Calculated properties

Q: What does PET-OMat-S (machine-learned potential) give for a (001)-oriented surface of intermetallic Pt4Cu5 in I4/mmm, No. 139 (5.7 Å film)?
A: The surface energy is 1.79 J/m^2.

Q: What does mBEEF give for a neutral Pd vacancy (V_Pd) (site 1 of 5) in intermetallic NbPd14Au in P4/mmm, No. 123 (32-atom cell)?
A: The density of states N(E) averaged over approximately EF ± 0.4 eV is 1.041 states/eV per atom.

Q: What does HSEsol give for a neutral Ga vacancy (V_Ga) (next to 1 In, 2 Se and 1 Te) in a sheet of In2GaTeSe2 (36-atom cell) (remark: doubtful)?
A: The net magnetic moment of the simulation cell (spin only) is 1 μ_B.

Task: estimate the HSE result for CaMg5Se6 (calcium magnesium selenide) in C2/m, No. 12.
Answer: cell volume per atom 21.4 A^3/atom

Task: estimate the PBEsol+DMFT result for WTiSi2C4 in P3m1, No. 156.
Answer: largest long-lived d-shell local moment in the paramagnetic state 0.094 μ_B and largest instantaneous d-shell magnetic moment 1.465 μ_B

Q: What does rVV10 give for Ga substituting for Nb in 2H-NbSe2 in P63/mmc (1 in 8)?
A: The substitution energy is 2.22 eV.

Task: estimate the r²SCAN result for a neutral Mo vacancy (V_Mo) (next to 12 Fe and 4 Mo) in intermetallic Mo3RuFe8 in P3m1, No. 156 (36-atom cell) (remark: doubtful).
Answer: density of states N(E) averaged over approximately EF ± 0.4 eV 0.871 states/eV per atom, degree of spin polarisation around EF -22.53 %, net magnetic moment of the simulation cell (spin only) 61.98 μ_B and maximum local spin moment 2.760 μ_B

Task: estimate the r²SCAN result for Mg2Cd2Te3Se in C2, No. 5.
Answer: cell volume per atom 32.6 A^3/atom

Q: What does GGA-PBEsol give for a (010)-oriented surface of SrLaIr2Ge4 (strontium lanthanum iridium germanide) in Amm2, No. 38 (8.8 Å film)?
A: The density of states N(E) averaged over approximately EF ± 0.2 eV is 0.666 states/eV per atom.

Q: What does PET-OMAD-S (machine-learned potential) give for intermetallic Au2CuSn4 in C2/m, No. 12?
A: The lowest zone-center optical phonon frequency (negative if imaginary) is 31.35 1/cm.

Task: estimate the r²SCAN result for a (111)-oriented surface of intermetallic La6NiSn2 in Fm-3m, No. 225 (17.6 Å film).
Answer: E_vac − EF 2.70 eV

Task: estimate the GGA-PBEsol result for a neutral P vacancy (V_P) (next to 2 Nb and 4 Ta) in Ta3NbP4 (tantalum niobium phosphide) in Imm2, No. 44 (32-atom cell).
Answer: density of states N(E) averaged over approximately EF ± 0.4 eV 0.294 states/eV per atom

Task: estimate the LDA result for Ba3SrSn2O8 (barium strontium tin oxide) in Cm, No. 8 (remark: doubtful: it includes the strain energy of another functional's geometry).
Answer: ΔH_mix relative to Sr2SnO4 (Cmce) and Ba2SnO4 (Cmce) 11.02 meV atom⁻¹

Task: estimate the AM05 result for BiSb5Te8 in Immm, No. 71 (remark: doubtful: it includes the strain energy of another functional's geometry).
Answer: formation energy per atom -0.09 eV/atom

Q: What does LDA give for the (11-20) surface of PtPd in P-6m2 (4.1 Å film)?
A: The E_vac − EF is 5.24 eV.

Q: What does HISS give for a (101)-oriented surface of intermetallic Ca3Y in P4/nmm, No. 129 (11.1 Å film)?
A: The E_vac − EF is 2.76 eV.

Q: What does GGA-PBEsol give for Hf2Fe2Ir4CoNi3Ga4 in Fmm2, No. 42?
A: The average bond length from Ni to its 13 closest atoms is 2.720 Å.

Q: What does r²SCAN give for a Mg substitutional on Ti (Mg_Ti) in La3TiSb5 (lanthanum titanium antimonide) in P6_3/mcm, No. 193 (1 in 4)?
A: The substitution energy is 0.89 eV.

Task: estimate the r²SCAN+D3(BJ) result for a 2D form of AlCl3 (aluminum chloride) in R-3, No. 148 (4 layers) (remark: doubtful).
Answer: directionally averaged hole effective mass (harmonic mean) 2.038 m0

Task: estimate the r²SCAN result for Ru3Ni3GeSi2 in P-62m, No. 189.
Answer: formation energy per atom -0.44 eV/atom

Task: estimate the evGW@r²SCAN result for In7GaSe5S3 in P3m1, No. 156.
Answer: computed widest band gap in the vicinity of the Fermi level 1.505 eV and computed energy gap between occupied and unoccupied states 1.505 eV

Task: estimate the r²SCAN result for Al3GaSe3S2 in Cm, No. 8.
Answer: average bond length from Al to its 6 closest atoms 2.582 Å and average bond length from Ga to its 6 closest atoms 2.701 Å

Task: estimate the r²SCAN result for a neutral La vacancy (site 4 of 5) in MgLa12In3 in P4/mmm (32-atom cell).
Answer: avg. 1NN radial relaxation around the defect (+ outward, − inward) -0.064 Å and maximum change in position of a host atom 0.331 Å

Task: estimate the HSE result for a thin (010)-oriented layer of intermetallic SrCaGa2 (about 8 Å thick (on the ordered crystal's own axes), with Cd for the outermost Ca).
Answer: E_vac − EF 3.36 eV

Q: What does HSE give for a neutral O vacancy (V_O) (site 10 of 10) in TaNb3O10 (tantalum niobium oxide) in P1, No. 1 (28-atom cell, from the pure elements)?
A: The energy of formation is 5.52 eV.

Task: estimate the GGA-PBEsol result for Rh3S8 in R-3.
Answer: formation energy per atom -0.51 eV/atom

Q: What does LDA give for a (11-20)-oriented surface of Li4SrAs2 (lithium strontium arsenide) in R-3m, No. 166 (4.4 Å film)?
A: The electron affinity χ is 2.56 eV.

Task: estimate the r²SCAN result for a Ni substitutional on Pt (Ni_Pt) in intermetallic Nb6PtAg in Pm-3, No. 200 (1 in 4).
Answer: unit-cell parameter a 5.183 Å, mean distance between the dopant and its 12 nearest neighbours 2.842 Å and relative change in volume per atom -0.704 %

Task: estimate the EV93 result for a neutral Cd vacancy (V_Cd) (site 1 of 2) in MgCd2Zn3Te6 (magnesium cadmium zinc telluride) in Cm, No. 8 (36-atom cell) (remark: doubtful: the moment doesn't fit the electron count, so bands are partly filled on this k-mesh).
Answer: net magnetic moment of the simulation cell (spin only) 1.235 μ_B and maximum local spin moment 0.149 μ_B

Task: estimate the HSEsol result for intermetallic Nb2Co3Al in P6_3/mmc, No. 194.
Answer: computed band gap 0.00 eV

Q: What does HSE give for a neutral As vacancy (V_As) (site 2 of 4) in Zr3TiAs4 (zirconium titanium arsenide) in P3m1, No. 156 (32-atom cell, from the pure elements) (remark: doubtful: it includes the strain energy of another functional's geometry)?
A: The energy of formation is 4.10 eV.

Task: estimate the optB88-vdW result for the (11-20) surface of Hf4InGaN2 in P-6m2 (4.8 Å film) (remark: doubtful: it includes the strain energy of another functional's geometry).
Answer: surface energy 1.96 J/m^2